Calculated properties

At the PBEsol, harmonic level, the rubidium barium arsenide RbBaAs (P6₃/mmc) (element: Ba) shows a frequency of the lowest optical phonon at the zone's centre by PBEsol (negative if imaginary) of 47 cm⁻¹, a highest phonon at Γ without the LO shift by PBEsol of 120 cm⁻¹, a lowest phonon among the waves that double the cell (negative if imaginary) by PBEsol of 12 cm⁻¹, a most imaginary phonon (negative, or 0 if there is none) by PBEsol of 0 cm⁻¹, a top of the phonon spectrum by PBEsol of 157 cm⁻¹ and a mean phonon frequency by PBEsol of 82 cm⁻¹.

According to PBEsol, harmonic, the barium gallium selenide BaGa₂Se₄ (I422) (element: Ba) has a frequency of the lowest optical phonon at the zone's centre by PBEsol (negative if imaginary) of 33 cm⁻¹, a highest phonon at Γ without the LO shift by PBEsol of 281 cm⁻¹, a lowest phonon among the waves that double the cell (negative if imaginary) by PBEsol of 32 cm⁻¹, a most imaginary phonon (negative, or 0 if there is none) by PBEsol of 0 cm⁻¹, a top of the phonon spectrum by PBEsol of 283 cm⁻¹ and a mean phonon frequency by PBEsol of 137 cm⁻¹.

At the PBEsol, harmonic level, the thallium indium iodide TlInI₂ (Amm2) (element: Tl) shows a frequency of the lowest optical phonon at the zone's centre by PBEsol (negative if imaginary) of 24 cm⁻¹, a highest phonon at Γ without the LO shift by PBEsol of 88 cm⁻¹, a lowest phonon among the waves that double the cell (negative if imaginary) by PBEsol of 18 cm⁻¹, a most imaginary phonon (negative, or 0 if there is none) by PBEsol of 0 cm⁻¹, a top of the phonon spectrum by PBEsol of 108 cm⁻¹ and a mean phonon frequency by PBEsol of 54 cm⁻¹.

At the PBEsol, harmonic level, the potassium thallium iodide KTlI₂ (P4/mmm) (element: Tl) shows a frequency of the lowest optical phonon at the zone's centre by PBEsol (negative if imaginary) of 15 cm⁻¹, a highest phonon at Γ without the LO shift by PBEsol of 96 cm⁻¹, a lowest phonon among the waves that double the cell (negative if imaginary) by PBEsol of 13 cm⁻¹, a most imaginary phonon (negative, or 0 if there is none) by PBEsol of 0 cm⁻¹, a top of the phonon spectrum by PBEsol of 118 cm⁻¹ and a mean phonon frequency by PBEsol of 57 cm⁻¹.

At the PBEsol, harmonic level, the potassium indium sulfide KInS₂ (I4̄2d) (element: K) shows a frequency of the lowest optical phonon at the zone's centre by PBEsol (negative if imaginary) of 58 cm⁻¹, a highest phonon at Γ without the LO shift by PBEsol of 336 cm⁻¹, a lowest phonon among the waves that double the cell (negative if imaginary) by PBEsol of -48 cm⁻¹, a most imaginary phonon (negative, or 0 if there is none) by PBEsol of -48 cm⁻¹ and a top of the phonon spectrum by PBEsol of 361 cm⁻¹.

At the PBEsol, harmonic level, the thallium dysprosium copper telluride Tl₂DyCuTe₃ (R3m) (element: Cu) shows a frequency of the lowest optical phonon at the zone's centre by PBEsol (negative if imaginary) of 35 cm⁻¹, a highest phonon at Γ without the LO shift by PBEsol of 202 cm⁻¹, a lowest phonon among the waves that double the cell (negative if imaginary) by PBEsol of 19 cm⁻¹, a most imaginary phonon (negative, or 0 if there is none) by PBEsol of 0 cm⁻¹, a top of the phonon spectrum by PBEsol of 209 cm⁻¹ and a mean phonon frequency by PBEsol of 83 cm⁻¹.

According to PBEsol, harmonic, As₂Ba₄O (I4mm) (element: Ba) has a frequency of the lowest optical phonon at the zone's centre by PBEsol (negative if imaginary) of 26 cm⁻¹, a highest phonon at Γ without the LO shift by PBEsol of 249 cm⁻¹, a lowest phonon among the waves that double the cell (negative if imaginary) by PBEsol of -19 cm⁻¹, a most imaginary phonon (negative, or 0 if there is none) by PBEsol of -19 cm⁻¹ and a top of the phonon spectrum by PBEsol of 379 cm⁻¹.

According to PBEsol, harmonic, the rubidium sodium arsenide Rb₂NaAs (Cmcm) (element: Na) has a frequency of the lowest optical phonon at the zone's centre by PBEsol (negative if imaginary) of 48 cm⁻¹, a highest phonon at Γ without the LO shift by PBEsol of 250 cm⁻¹, a lowest phonon among the waves that double the cell (negative if imaginary) by PBEsol of 27 cm⁻¹, a most imaginary phonon (negative, or 0 if there is none) by PBEsol of 0 cm⁻¹, a top of the phonon spectrum by PBEsol of 252 cm⁻¹ and a mean phonon frequency by PBEsol of 86 cm⁻¹.